OZn [F-43m, no. 216], +1.8% shear strain between [001] and [110] by DFT-PBEsol → electron effective mass 0.11 m0; vs expt.: unstrained OZn (wurtzite, P63mc): electron mass = 0.28 m_e (isotropic)
Li2CdNb2O7 [I4/mmm] by DFT-PBE → electron effective mass 0.45 m0